Cl-transfer step from adsorbed MoO2Cl to the Mo(111) surface, MoO2Cl* → MoO2* + Cl* / harmonic transition-state theory on RPBE//rev-vdW-DF2 / decadic logarithm of the forward rate coefficient in s⁻¹ at 200 °C 11.1 / decadic logarithm of the forward rate coefficient in s⁻¹ at 300 °C 11.4 / decadic logarithm of the forward rate coefficient in s⁻¹ at 400 °C 11.7 / log10 of the backward rate constant in site⁻¹ s⁻¹ at 300 °C and unit coverages 10.6